Crystal, Space group, System, Functional, Remark, WF [eV]
Al3Rh2Nb (110) surface, "P4/mmm, no. 123", 4.2 Å thick layer, DFT-HSE06, "doubtful: the k-mesh, or the interpolation on it, may be too coarse", 4.42
Cu5Mg, -, "(110)-cut slab, film thickness ~10 Å, {311}-oriented with respect to the parent cubic axes, Au in place of the outermost Cu", DFT-r2SCAN, -, 4.77
CoRu2 (0001) surface, "P-3m1, no. 164", 6.3 Å thick layer, DFT (LDA), -, 5.59
Au4Ti (101) surface, "I4/m, no. 87", 13.5 Å thick layer, DFT-HSE06, -, 5.03
Ca3MgIn4, P4/mmm, "(110) surface, 5.3 Å film", HSEsol, "doubtful: the cells may differ in a second way, such as a distortion that only some of them made, so their differences needn't come from the stated change", 3.15
MgLaNi2P2, P-3m1, "(11-20) surface, 4.0 Å film", DFT-PBEsol, -, 3.60
GaHf5 (010) surface, "Cmmm, no. 65", 13.1 Å thick layer, SCAN+rVV10, -, 4.24
Al3CuRu (110) surface, "I4mm, no. 107", 8.8 Å thick layer, r2SCAN+rVV10, -, 4.55
NaNiO2, Pmmn, "(010) surface, 11.3 Å film", DFT (LDA), -, 4.26
Zn3Ni2IrZr3 (10-10) surface, "P-62m, no. 189", 12.2 Å thick layer, DFT-HSE06, -, 3.79
Pd3Fe (11-20) surface, "R-3m, no. 166", 6.8 Å thick layer, DFT-HSE06, "doubtful: the cells may be in different spin or electronic states, so their differences needn't come from the stated change", 4.43
W4VNb5 (101) surface, "P4/mmm, no. 123", 12.5 Å thick layer, DFT-r2SCAN, -, 3.80